First-principles data

Compound, Space group, Theory, Remark, Result, measured
La₂Se₂HF, P6̄m2, DFT (LDA), -, elastic constant C13 51.42 GPa; elastic constant C33 127.2 GPa; elastic constant C44 55.65 GPa; Poisson's ratio (Hill average) 0.253; longitudinal speed of sound in a polycrystal 4.948 km/s; transverse speed of sound in a polycrystal 2.844 km/s, -
UAsSe, P4/nmm, DFT-r2SCAN, -, elastic constant C13 48.11 GPa; elastic constant C33 129.2 GPa; elastic constant C44 50.42 GPa; largest spin moment on one atom 2.539 μB; Poisson's ratio (Hill average) 0.251; longitudinal speed of sound in a polycrystal 3.980 km/s, "ordered moment 1.36 μB (for U, neutron diffraction)"
Ca₃Cr₂O₇, I4/mmm, DFT-PBEsol, not the ground state, elastic constant C13 107.4 GPa; elastic constant C33 282.7 GPa; elastic constant C44 90.28 GPa; largest spin moment on one atom 1.508 μB; Poisson's ratio (Hill average) 0.291; longitudinal speed of sound in a polycrystal 8.177 km/s, -
TbPdAl₅, P4/mmm, DFT-r2SCAN, -, elastic constant C13 49.41 GPa; elastic constant C33 208.6 GPa; elastic constant C44 64.77 GPa; largest spin moment on one atom 6.054 μB; Poisson's ratio (Hill average) 0.208; longitudinal speed of sound in a polycrystal 6.009 km/s, -
SrLa2HfO6, R-3, DFT-r2SCAN, -, elastic constant C13 42.32 GPa; elastic constant C33 151.7 GPa; elastic constant C44 45.03 GPa; Poisson's ratio (Hill average) 0.277; longitudinal speed of sound in a polycrystal 5.091 km/s; transverse speed of sound in a polycrystal 2.826 km/s, -
Mn2Co4SiGe, P4/mmm, DFT-r2SCAN, -, elastic constant C13 173.7 GPa; elastic constant C33 324.7 GPa; elastic constant C44 156.8 GPa; largest spin moment on one atom 3.283 μB; Poisson's ratio (Hill average) 0.278; longitudinal speed of sound in a polycrystal 6.783 km/s, -
RuNi6Cu, P4/mmm, DFT-PBEsol, -, elastic constant C13 195.7 GPa; elastic constant C33 311.1 GPa; elastic constant C44 148.8 GPa; largest spin moment on one atom 0.182 μB; Poisson's ratio (Hill average) 0.309; longitudinal speed of sound in a polycrystal 6.152 km/s, -
Sr₂CdH₆, P3̄m1, DFT (LDA), -, elastic constant C13 31.46 GPa; elastic constant C33 102.6 GPa; elastic constant C44 43.49 GPa; Poisson's ratio (Hill average) 0.219; longitudinal speed of sound in a polycrystal 4.817 km/s; transverse speed of sound in a polycrystal 2.890 km/s, -